1. OH-terminated amorphous SiO2 (4.1 OH nm⁻²), reaction [C6H4N3]* + Ru(EtCp)2 → EtCp* + [C6H4N3]Ru(EtCp) (Ru(EtCp)2 = bis(ethylcyclopentadienyl)ruthenium) at a full inhibitor layer of benzotriazole (bound by benzotriazole + OH* → C6H4N3* + H2O; 2.1 per nm²), A = 1.45 nm² per cell: optB88-vdW//r²SCAN+rVV10 (remark: not checked against measurements; a higher saddle may lie on the way; from a constrained structure, not a true saddle; one patch of a glass that a learned potential made; the slab has a lower form) transition-state energy (relative to the separated reactants) 2.99 eV, activation barrier (from the adsorbed state) 4.33 eV